Experimentally, CdTe (F-43m) has a shear modulus of 14.2 GPa. Experimentally, CdTe (zincblende, F-43m) has a Young's modulus of 37 GPa. Calculations on wurtzite CdTe (P63mc) with r2SCAN meta-GGA yield a shear modulus (VRH average) of 13.67 GPa, a Young's modulus (Voigt–Reuss–Hill average) of 36.87 GPa, a C11 of 59.76 GPa, a C12 of 33.31 GPa, a C13 of 27.04 GPa and a C33 of 70.00 GPa.
Calculations on ordered Mo0.5W0.5Fe3 (C2/m) (2 + 2 superlattice) with EAM (force field) yield a shear modulus (VRH average) of 90.85 GPa, a Young's modulus (Voigt–Reuss–Hill average) of 237.9 GPa, a Poisson's ratio (Voigt–Reuss–Hill average) of 0.310, a longitudinal sound velocity v_l (polycrystalline) of 5.686 km/s, a transverse acoustic velocity v_T in polycrystalline form of 2.986 km/s and an elastic-constant Debye temperature T_D of 428.1 K.
With MACE-MPA-0 (machine-learned potential), we obtain for MgPt2In (P4/mmm) a shear modulus (VRH average) of 47.72 GPa, a Young's modulus (Voigt–Reuss–Hill average) of 127.8 GPa, a C11 of 193.5 GPa, a C12 of 79.05 GPa, a C13 of 118.8 GPa and a C33 of 179.4 GPa.
Calculations on SrNiCuAu (Pm) (1 + 1 superlattice) with PET-OMat-S (machine-learned potential) yield a shear modulus (VRH average) of 23.90 GPa, a Young's modulus (Voigt–Reuss–Hill average) of 63.24 GPa, a Poisson's ratio (Voigt–Reuss–Hill average) of 0.323, a longitudinal sound velocity v_l (polycrystalline) of 3.394 km/s, a transverse acoustic velocity v_T in polycrystalline form of 1.736 km/s and an elastic-constant Debye temperature T_D of 208.9 K.
With EAM (force field), we obtain for Co3Ni (C2/m) a shear modulus (VRH average) of 66.20 GPa, a Young's modulus (Voigt–Reuss–Hill average) of 176.6 GPa, a Poisson's ratio (Voigt–Reuss–Hill average) of 0.334, a longitudinal sound velocity v_l (polycrystalline) of 5.487 km/s, a transverse acoustic velocity v_T in polycrystalline form of 2.742 km/s and an elastic-constant Debye temperature T_D of 410.5 K.
Calculations on CaPd2SnSi (I4mm) with MACE-MPA-0 (machine-learned potential) yield a shear modulus (VRH average) of 22.85 GPa, a Young's modulus (Voigt–Reuss–Hill average) of 62.54 GPa, a C11 of 113.2 GPa, a C12 of 42.24 GPa, a C13 of 74.13 GPa and a C33 of 119.4 GPa.
With MEAM (force field), we obtain for Mn3Co (Pmmn) a shear modulus (VRH average) of 41.26 GPa, a Young's modulus (Voigt–Reuss–Hill average) of 113.7 GPa, a Poisson's ratio (Voigt–Reuss–Hill average) of 0.378, a longitudinal sound velocity v_l (polycrystalline) of 5.184 km/s, a transverse acoustic velocity v_T in polycrystalline form of 2.296 km/s and an elastic-constant Debye temperature T_D of 338.2 K.
With PET-MAD-S 1.6 (machine-learned potential), we obtain for ordered Pd3Se0.5S0.5 (C2/m) (2 + 2 superlattice) a shear modulus (VRH average) of 27.42 GPa, a Young's modulus (Voigt–Reuss–Hill average) of 75.83 GPa, a Poisson's ratio (Voigt–Reuss–Hill average) of 0.383, a longitudinal sound velocity v_l (polycrystalline) of 3.884 km/s, a transverse acoustic velocity v_T in polycrystalline form of 1.692 km/s and an elastic-constant Debye temperature T_D of 224.6 K.
With PET-OMat-S (machine-learned potential), we obtain for CsNaZn2AsP (Pm) (2 + 2 superlattice) a shear modulus (VRH average) of 13.70 GPa, a Young's modulus (Voigt–Reuss–Hill average) of 34.24 GPa, a Poisson's ratio (Voigt–Reuss–Hill average) of 0.249, a longitudinal sound velocity v_l (polycrystalline) of 3.143 km/s, a transverse acoustic velocity v_T in polycrystalline form of 1.817 km/s and an elastic-constant Debye temperature T_D of 202.2 K.
With MACE-MPA-0 (machine-learned potential), we obtain for ordered Co3Al0.5Ga0.5 (P4/nmm) (2 + 2 superlattice) a shear modulus (VRH average) of 64.85 GPa, a Young's modulus (Voigt–Reuss–Hill average) of 172.9 GPa, a Poisson's ratio (Voigt–Reuss–Hill average) of 0.333, a longitudinal sound velocity v_l (polycrystalline) of 5.648 km/s, a transverse acoustic velocity v_T in polycrystalline form of 2.827 km/s and an elastic-constant Debye temperature T_D of 418.0 K.
With MACE-MPA-0 (machine-learned potential), we obtain for Sc2Pt2Pd2ZnCd (P-4m2) (1 + 1 superlattice) a shear modulus (VRH average) of 50.39 GPa, a Young's modulus (Voigt–Reuss–Hill average) of 134.3 GPa, a Poisson's ratio (Voigt–Reuss–Hill average) of 0.333, a longitudinal sound velocity v_l (polycrystalline) of 4.326 km/s, a transverse acoustic velocity v_T in polycrystalline form of 2.166 km/s and an elastic-constant Debye temperature T_D of 282.3 K.
Calculations on TiCo2Rh (P4/mmm) with MACE-MPA-0 (machine-learned potential) yield a shear modulus (VRH average) of 84.33 GPa, a Young's modulus (Voigt–Reuss–Hill average) of 219.2 GPa, a C11 of 288.6 GPa, a C12 of 180.4 GPa, a C13 of 149.2 GPa and a C33 of 184.2 GPa.
With PET-OMat-S (machine-learned potential), we obtain for Ir3PtCo2 (P3m1) a shear modulus (VRH average) of 107.7 GPa, a Young's modulus (Voigt–Reuss–Hill average) of 284.0 GPa, a C11 of 464.8 GPa, a C12 of 180.2 GPa, a C13 of 161.1 GPa and a C33 of 422.2 GPa.
Calculations on MnFePt2Ni4 (P-4m2) (1 + 1 superlattice) with SevenNet-0 (machine-learned potential) yield a shear modulus (VRH average) of 32.72 GPa, a Young's modulus (Voigt–Reuss–Hill average) of 91.33 GPa and a Poisson's ratio (Voigt–Reuss–Hill average) of 0.396.
With PET-OMat-S (machine-learned potential), we obtain for Sr4BiSbBr2 (P2/m) (1 + 1 superlattice) a shear modulus (VRH average) of 11.41 GPa, a Young's modulus (Voigt–Reuss–Hill average) of 28.93 GPa, a Poisson's ratio (Voigt–Reuss–Hill average) of 0.267, a longitudinal sound velocity v_l (polycrystalline) of 2.811 km/s, a transverse acoustic velocity v_T in polycrystalline form of 1.584 km/s and an elastic-constant Debye temperature T_D of 155.5 K.
With SevenNet-0 (machine-learned potential), we obtain for TiRhCu (Cmcm) (remark: doubtful: it relaxed to a cell whose proportions differ from the given one's by over 8%) a shear modulus (VRH average) of 26.13 GPa, a Young's modulus (Voigt–Reuss–Hill average) of 74.53 GPa, a Γ-point frequency of the computational cell's topmost phonon branch of 224.1 cm-1, a Poisson's ratio (Voigt–Reuss–Hill average) of 0.426, a longitudinal sound velocity v_l (polycrystalline) of 4.890 km/s and a transverse acoustic velocity v_T in polycrystalline form of 1.755 km/s.
With PET-MAD-S 1.6 (machine-learned potential), we obtain for V5Ru (Cmmm) a shear modulus (VRH average) of 57.50 GPa, a Young's modulus (Voigt–Reuss–Hill average) of 153.8 GPa, a Poisson's ratio (Voigt–Reuss–Hill average) of 0.337, a longitudinal sound velocity v_l (polycrystalline) of 5.608 km/s, a transverse acoustic velocity v_T in polycrystalline form of 2.779 km/s and an elastic-constant Debye temperature T_D of 392.7 K.
With MACE-MPA-0 (machine-learned potential), we obtain for TiVB2 (P2_1/c) (2 + 2 superlattice) a shear modulus (VRH average) of 170.8 GPa, a Young's modulus (Voigt–Reuss–Hill average) of 416.3 GPa, a Poisson's ratio (Voigt–Reuss–Hill average) of 0.219, a longitudinal sound velocity v_l (polycrystalline) of 9.616 km/s, a transverse acoustic velocity v_T in polycrystalline form of 5.770 km/s and an elastic-constant Debye temperature T_D of 889.7 K.
Calculations on HfMn2Co2Zn (Imm2) (1 + 1 superlattice) with SevenNet-l3i5 (machine-learned potential) (remark: not the ground state) yield a shear modulus (VRH average) of 40.61 GPa, a Young's modulus (Voigt–Reuss–Hill average) of 110.4 GPa, a Γ-point frequency of the computational cell's topmost phonon branch of 331.1 cm-1, a Poisson's ratio (Voigt–Reuss–Hill average) of 0.360, a longitudinal sound velocity v_l (polycrystalline) of 4.298 km/s and a transverse acoustic velocity v_T in polycrystalline form of 2.013 km/s.
Calculations on HfTiRhAu3 (P4mm) (1 + 1 superlattice) with PET-OMat-S (machine-learned potential) yield a shear modulus (VRH average) of 40.10 GPa, a Young's modulus (Voigt–Reuss–Hill average) of 111.0 GPa, a C11 of 178.8 GPa, a C12 of 170.6 GPa, a C13 of 118.6 GPa and a C33 of 258.1 GPa.
With PET-OMat-S+D3(BJ) (machine-learned potential), we obtain for LiTlBr2Cl2 (P2_1/m) (2 + 2 superlattice) a shear modulus (VRH average) of 8.97 GPa, a Young's modulus (Voigt–Reuss–Hill average) of 23.08 GPa and a Poisson's ratio (Voigt–Reuss–Hill average) of 0.286.
With EAM (force field), we obtain for FeCoPt2Ni2 (P-6m2) (1 + 1 superlattice) a shear modulus (VRH average) of 63.17 GPa, a Young's modulus (Voigt–Reuss–Hill average) of 173.4 GPa, a C11 of 358.5 GPa, a C12 of 194.8 GPa, a C13 of 140.3 GPa and a C33 of 376.7 GPa.
With PET-OMat-S (machine-learned potential), we obtain for Pt2Pd2SiGe (P4mm) (1 + 1 superlattice) a shear modulus (VRH average) of 36.57 GPa, a Young's modulus (Voigt–Reuss–Hill average) of 102.0 GPa, a Γ-point frequency of the computational cell's topmost phonon branch of 411.1 cm-1, a Poisson's ratio (Voigt–Reuss–Hill average) of 0.394, a longitudinal sound velocity v_l (polycrystalline) of 4.121 km/s and a transverse acoustic velocity v_T in polycrystalline form of 1.722 km/s.
With SevenNet-l3i5 (machine-learned potential), we obtain for Sr2AlInSn3 (Cm) (1 + 1 superlattice) a shear modulus (VRH average) of 9.04 GPa, a Young's modulus (Voigt–Reuss–Hill average) of 24.16 GPa, a Γ-point frequency of the computational cell's topmost phonon branch of 225.8 cm-1, a Poisson's ratio (Voigt–Reuss–Hill average) of 0.337, a longitudinal sound velocity v_l (polycrystalline) of 2.658 km/s and a transverse acoustic velocity v_T in polycrystalline form of 1.319 km/s.